Formula; System; Functional; Remark; log10 of net reaction events per site per second at 150 °C, disregarding competing reactions; log10 of net reaction events per site per second at 250 °C, disregarding competing reactions; log10 of net reaction events per site per second at 350 °C, disregarding competing reactions
bare TiN(100) surface; "reaction Y(MeCp)3 → Y(MeCp)2* + MeCp* (Y(MeCp)3 = tris(methylcyclopentadienyl)yttrium) at a full inhibitor layer of butanethiol (bound by BuSH → C4H9S* + ½ H2; 5.6 per nm²), lateral cell area 1.78 nm², under 10 Pa of gas"; transition-state theory on rev-vdW-DF2//r2SCAN+rVV10; "not checked against measurements; a structure isn't fully relaxed; a surface atom is drawn up, over an unknown barrier; from a constrained structure, not a true saddle; its electronic state is in doubt; the final products' energy is unknown; the reference layer relaxed to a lower form; with estimated vibrations"; -97.2; -79.1; -66.8
a-HfO₂ with an OH site density of 6.7 sites/nm²; "reaction O-H* + HfCpCl3 → O-HfCl3* + CpH (HfCpCl3 = trichloro(cyclopentadienyl)hafnium) at a full inhibitor layer of aniline (bound by aniline + OH* → C6H6N* + H2O; 4.2 per nm²), lateral cell area 1.19 nm², under 10 Pa of gas"; transition-state theory on r2SCAN+rVV10; "not checked against measurements; a surface atom is drawn up, over an unknown barrier; from a constrained structure, not a true saddle; one patch of a glass that a learned potential made; the final products' energy is unknown; the inhibitors move aside, over an unknown barrier; with estimated vibrations"; -38.7; -31.7; -26.9
a-SiO₂ with an OH site density of 4.1 sites/nm²; "reaction O-[C3H9Si]* + Ir(MeCp)(chd) → O-Ir(chd)* + [C3H9Si]MeCp (Ir(MeCp)(chd) = (1,3-cyclohexadiene)(methylcyclopentadienyl)iridium) at a full inhibitor layer of (dimethylamino)trimethylsilane (bound by SiMe3(NMe2) + H* → SiC3H9* + C2H7N; 2.8 per nm²), less one molecule per cell,, lateral cell area 1.45 nm², under 10 Pa of gas"; transition-state theory on r2SCAN+rVV10; "not checked against measurements; from a constrained structure, not a true saddle; one patch of a glass that a learned potential made; the final products' energy is unknown; the slab has a lower form; with estimated vibrations"; -34.4; -28.2; -23.9
Cu(100) (clean surface); "reaction Ru(tmm)(CO)3 → Ru(tmm)(CO)2* + CO* (Ru(tmm)(CO)3 = tricarbonyl(trimethylenemethane)ruthenium) at a full inhibitor layer of aniline (bound by aniline → C6H6N* + ½ H2; 3.9 per nm²), less one molecule per cell,, lateral cell area 1.01 nm², under 10 Pa of gas"; transition-state theory on r2SCAN+rVV10; "not checked against measurements; from a constrained structure, not a true saddle; the inhibitors move aside, over an unknown barrier; the product can fall back, so it assumes a further step that takes 1 s; the top may be a constrained point on the way into the layer; with estimated vibrations"; -11.0; -11.4; -11.6
bare W(110); "reaction Mo(MeCp)(CO)2(NO) → O* + C8H7MoNO2* (Mo(MeCp)(CO)2(NO) = dicarbonyl(methylcyclopentadienyl)(nitrosyl)molybdenum) at a full inhibitor layer of aniline (bound by aniline → C6H6N* + ½ H2; 2.7 per nm²), less one molecule per cell,, 1.48 nm² cell, gas at 10 Pa"; transition-state theory on optB88-vdW//r2SCAN+rVV10; "not checked against measurements; an upper limit; with estimated vibrations"; 4.2; 4.2; 4.1